## bare W(110), reaction HfCp(NMe2)3 → C11H22HfN3* + H* (by C-H scission; HfCp(NMe2)3 = (cyclopentadienyl)tris(dimethylamido)hafnium) at a full inhibitor layer of pyrrole (bound by pyrrole → C4H4N* + ½ H2; 4.7 per nm²), less one molecule per cell,, 1.48 nm² cell
r²SCAN+rVV10 results
Bader partial charge on the reacting C atom in the transition-state structure: 0.39 e
Bader partial charge on the reacting H atom in the transition-state structure: -0.31 e

## bare Ru(0001) surface, reaction Ru(tmm)(CO)3 → Ru(tmm)(CO)2* + CO* (Ru(tmm)(CO)3 = tricarbonyl(trimethylenemethane)ruthenium) at a full inhibitor layer of benzenethiol (bound by PhSH → C6H5* + S* + ½ H2; 1.9 per nm²), in-plane cell area 1.57 nm²
r²SCAN+rVV10 results
remark: the inhibitors move aside, over an unknown barrier
Bader partial charge on the reacting C atom in the transition-state structure: 0.56 e

## bare Mo(110) surface, reaction InCp → C5H4In* + H* (by C-H scission; InCp = (cyclopentadienyl)indium), in-plane cell area 1.12 nm²
r²SCAN+rVV10 results
Bader partial charge on the reacting C atom in the transition-state structure: -0.49 e
Bader partial charge on the reacting H atom in the transition-state structure: -0.13 e

## bare Cu(111), reaction PhNMe2 → C8H10N* + H* (by C-H scission; PhNMe2 = N,N-dimethylaniline), 0.88 nm² cell
r²SCAN+rVV10 results
Bader partial charge on the reacting C atom in the transition-state structure: 0.45 e
Bader partial charge on the reacting H atom in the transition-state structure: -0.23 e

## amorphous SiO2 film surface with an areal OH density of 4.1/nm², reaction [C2H2O2]H* + RuO4 → [C2H2O2]ORuO2(OH)* at a full inhibitor layer of acetic acid (bound by AcOH + OH* → C2H3O2* + H2O; 3.4 per nm²), in-plane cell area 1.45 nm²
r²SCAN+rVV10 results
remark: one patch of a glass that a learned potential made; the slab has a lower form
Bader partial charge on the reacting C atom in the transition-state structure: -0.09 e
Bader partial charge on the reacting H atom in the transition-state structure: 0.46 e